According to DD-PBE0 on HSE06 geometries, a nearest-neighbor As_Si–B_Si pair in alpha-quartz O2Si (#154) (charge -1, spin 1/2, about C1 symmetry, nucleus: O with 1 B at 1.46 Å and 1 Si at 1.60 Å, 3.9 Å from the atom with the most spin) (remark: this charge is never the stable one) has an isotropic ¹⁷O hyperfine coupling a of -5.83 MHz, an axial ¹⁷O hyperfine coupling b (A∥ = a + 2b) of -4.30 MHz, a quadrupole coupling eQVzz/h of ¹⁷O of -5.86 MHz and a net spin on the atom (in its Voronoi cell) of 0.022 electrons.
According to HISS, S on O's site in InGaZnO4 (P2/m) (with its cations ordered, on the O site with 1 Ga + 3 In neighbours at a mean 2.15 Å, net spin 1 μB at charge +5 and 0 μB at charge +4, in a metastable form at charge +4) (remark: it has rearranged away from the named sites; one charge is never the lowest (negative U); an unsure charge correction; this method missed its lab check) has a transition level above valence band (+5/+4) of 0.76 eV and a transition level below conduction band (+5/+4) of 3.28 eV.
According to r2SCAN on HSE06 geometries, P_Si in sinoite (N2OSi2) (-2 charge state, S = 1/2, symmetry close to C1) (remark: this charge is never the stable one) has a net spin on all the N atoms of 0.22 electrons, a net spin on all the O atoms of 0.09 electrons, a net spin on all the P atoms of 0.65 electrons and a net spin on all the Si atoms of 0.04 electrons.
At the DD-r2SCAN level, Si on Hf's site in monoclinic HfO2 (P21/c) (net spin 1 μB at charge +1 and 0 μB at charge 0) shows a mass-weighted displacement ΔQ between the charge states (+1/0) of 3.41 amu^½ Å and a largest displacement of an atom between the charge states (+1/0) of 0.28 Å.
According to transition-state theory on optB88-vdW//r2SCAN+rVV10, the reaction F* + aniline → NHPh* + HF on amorphous Al2O3 surface with 7.2 F atoms per nm² (1.11 nm² supercell, gas pressure 10 Pa) (remark: r2SCAN+rVV10 missed its lab check on sticking probabilities; includes a rearrangement of the surface; one patch of a glass that a learned potential made; the slab has a lower form) has a log10 of the net rate per site in s⁻¹, ignoring competing reactions (150 °C) of -13.9, a log10 of the net rate per site in s⁻¹, ignoring competing reactions (250 °C) of -8.4, a log10 of the net rate per site in s⁻¹, ignoring competing reactions (350 °C) of -4.9 and a log10 of the net rate per site in s⁻¹, ignoring competing reactions (450 °C) of -2.8.
At the r2SCAN+rVV10 level, Ga-Gd co-doped wurtzite AlN with 16.7% Ga and 16.7% Gd on the cation sites (cell and ions relaxed to zero stress, single Al32Ga8Gd8N48 SQS cell) shows a volume per cation site of 23.36 Å³, a c/a ratio of 1.587 and a mean internal parameter u of 0.3844.
At the harmonic transition-state theory on RPBE//rev-vdW-DF2 level, the reaction Ni(acac)2* → Ni(CH3C(O)CC(CH3)O)(acac)* + H* on Al/Ni-terminated NiAl(110) precovered with 7.3 CH3 per nm² (1.64 nm² cell, acac: acetylacetonate) (remark: may be too fast, as any rise to the separated fragments isn't counted) shows a log10 of the reaction probability per collision from the gas (300 °C, if the layer doesn't block it) of -46.4.
According to r2SCAN+rVV10//rev-vdW-DF2, the reaction Ti(N(CH3)2)2(NH)Cl* → Ti(N(CH3)2)2(HCl)N* on N/Ti-terminated TiN(100) (remark: the same calculation in rev-vdW-DF2 missed its lab check; probably too high; no saddle, and the path may rise further; the top lies below the separated reactants or products) has an energy of the proposed path's top above the adsorbed reactant of 2.72 eV.
At the DD-RSH-CAM level, C on O's site in Pb2ZrTiO6 (R3m) (on the 9b site with 1 Zr + 1 Ti + 1 Pb neighbours at a mean 2.19 Å) shows a transition level above valence band (+4/-2) of 2.64 eV and a transition level below conduction band (+4/-2) of 1.75 eV.
At the RPBE ΔSCF on r2SCAN+rVV10 geometries level, a C atom (bonded to H and 2 C, and to Mo of the surface; C-C 1.44 to 1.47 Å, C-surface Mo 2.46 Å) of intact adsorbed thiophene on adsorbate-free Mo (110) facet (θ = 0.89 nm⁻²) (remark: not checked against measurements; at best metastable, as a reacted form is lower) shows a core-level C 1s binding-energy shift (relative to C bonded to H and 2 C in gaseous thiophene, after adding the adsorbate-free surface's work function) of -1.30 eV.
According to detailed balance with unit sticking on r2SCAN+rVV10//rev-vdW-DF2, SiH3Cl(ads) on CoSi2(111) with Si termination (remark: the same calculation in rev-vdW-DF2 missed its lab check on binding energies) has a log10 of the desorption rate constant in s⁻¹ (200 °C) of 12.4, a log10 of the desorption rate constant in s⁻¹ (300 °C) of 12.7 and a log10 of the desorption rate constant in s⁻¹ (400 °C) of 12.9.
At the RPBE//rev-vdW-DF2 level, SiCl2CH3* → CH3* + SiCl2* on Co(0001) (remark: not checked against measurements) shows a reaction energy (each species adsorbed separately) of 0.31 eV.
According to optB88-vdW//rev-vdW-DF2, *WHBr → *WH + *Br over W(110) (remark: the same calculation in rev-vdW-DF2 missed its lab check) has an activation barrier from the adsorbed reactant of 0.46 eV.
According to transition-state theory on HSE06-D3(BJ)//r2SCAN+rVV10, the reaction [C4H9S]* + MoCl5 → Cl* + [C4H9S]MoCl4 at a full inhibitor layer of butanethiol (bound by BuSH + OH* → C4H9S* + H2O; 3.1 per nm²), less one molecule per cell, on amorphous Ta2O5 surface bearing 4.7 OH groups per nm² (1.27 nm² supercell, gas pressure 10 Pa) (remark: not checked against measurements; one patch of a glass that a learned potential made; the slab has a lower form; with estimated vibrations) has a log10 of the net rate per site in s⁻¹, ignoring competing reactions (250 °C) of 4.1, a log10 of the net rate per site in s⁻¹, ignoring competing reactions (400 °C) of 4.1 and a log10 of the net rate per site in s⁻¹, ignoring competing reactions (550 °C) of 4.0.
According to r2SCAN on r2SCAN+rVV10 geometries, a Mo atom (in MoO2; bonded to 2 O, and to 2 Ir of the surface) of the adsorbed product of the step MoO2Cl* → MoO2* + Cl* (earlier: MoO2Cl2 dissociates at its bond to Cl) on bare Ir(111) (coverage 0.98 per nm²) (remark: the product may have lower forms) has a Bader charge of Mo (ground state) of 1.89 e, a Bader charge of Mo (with the core hole, counting its charge) of 1.44 e and an adsorbate's gain of Bader electrons with the core hole (which overstates the charge transfer) of 1.23.
At the HSE06 on r2SCAN geometries level, an O atom (bonded to 2 In, 1 Ga and 1 Zn; 3.20 Å from the defect) at interstitial H (charge -1; as a hydroxyl; nearest metals Zn at 2.3 Å, Zn at 2.5 Å, Zn at 2.7 Å, In at 2.7 Å and In at 2.8 Å) in amorphous multicomponent oxide with In, Ga and Zn cations in a mole ratio of 4:2:3 (remark: such values missed their lab check; a learned potential made the glass; it may ionize in a larger cell; metals trap two of the electrons, and in HSE06 such forms are almost never as stable as charge +1) shows a quadrupole coupling C_Q of ¹⁷O of 2.78 MHz.
At the detailed balance with unit sticking on RPBE//rev-vdW-DF2 level, CHICO* on Ru(0001) (remark: the same calculation in rev-vdW-DF2 missed its lab check on binding energies; some starts fell apart, so it may be short-lived) shows a log10 of the desorption rate constant in s⁻¹ (200 °C) of -0.4, a log10 of the desorption rate constant in s⁻¹ (300 °C) of 2.9 and a log10 of the desorption rate constant in s⁻¹ (400 °C) of 5.1.
According to rev-vdW-DF2, SiH3 on Ni-terminated delta-Ni2Si(100), cell setting b < a < c (in-plane cell area 1.05 nm²) (remark: not checked against measurements) has a mean formation energy per adsorbate (1.0 per nm², against SiH4(g) and H2(g)) of -1.87 eV, a mean formation energy per adsorbate (1.9 per nm², against SiH4(g) and H2(g)) of -1.89 eV, a mean formation energy per adsorbate (2.9 per nm², against SiH4(g) and H2(g)) of -1.57 eV, a mean formation energy per adsorbate (3.8 per nm², against SiH4(g) and H2(g)) of -1.42 eV, a mean formation energy per adsorbate (4.8 per nm², against SiH4(g) and H2(g)) of -1.32 eV and a mean formation energy per adsorbate (5.7 per nm², against SiH4(g) and H2(g)) of -1.12 eV.
According to transition-state theory on rev-vdW-DF2//r2SCAN+rVV10, the reaction MoO2Cl2 → MoOCl2(H)* + O* (in which the surface's Si-Si bond parts, with what it took from the surface in brackets) on OH/H-terminated Si(100)-(2×1) (one of each per dimer, all OH on the same side of the dimer row) (1.18 nm² supercell, gas pressure 10 Pa) (remark: this method missed its lab check on sticking probabilities; with estimated vibrations) has a log10 of the rate constant of the reaction from the adsorbed state in s⁻¹ (250 °C) of 1.8.
At the r2SCAN+rVV10 level, Y/Nb co-doped tetragonal ZrO2 (P42/nmc) with 6.25% Y and 6.25% Nb on the cation sites (cell and ions relaxed to zero stress, single Zr28Y2Nb2O64 SQS cell) (remark: this method missed its lab check) shows a mean static permittivity (at fixed strain) of 43.8, a lowest principal static permittivity (at fixed strain) of 20.3, a middle principal static permittivity (at fixed strain) of 51.9 and a highest principal static permittivity (at fixed strain) of 59.1.
At the r2SCAN+rVV10//PBE0-D3(BJ) level, the gas-phase reaction Al(N(CH3)2)2Cp → AlCp + CH3N(CH3)N(CH3)CH3 (remark: not checked against measurements) shows a reaction enthalpy at 298 K of 278.4 kJ/mol.
At the r2SCAN-D4//ωB97X-D3(BJ) level, the gas-phase ion-pair formation e⁻ + MgF(OH) → Mg(OH)⁺ + F⁻ + e⁻ (remark: not checked against measurements) shows a thermochemical threshold energy at 0 K of 10.10 eV.
According to r2SCAN+rVV10, the reaction Ni* + 2 Cl* + 2 HNMe2(g) → Ni vacancy + Ni(NMe2)2(g) + 2 HCl(g) at a top Ni atom (originally bonded to 5 Cl) on (10-14) facet of NiCl2 (surface area of 1.44 nm² per cell) (remark: this method missed its lab check on which materials etch; its electronic state is in doubt) has an overall reaction energy per atom removed of 5.13 eV.
According to CCSD(T)//ωB97X-D3(BJ), the gas-phase ion-pair formation e⁻ + AsMe2(NHMe) → AsMe2⁻ + NHMe⁺ (rearranged) + e⁻ (remark: not checked against measurements) has a thermochemical threshold energy at 0 K of 7.97 eV.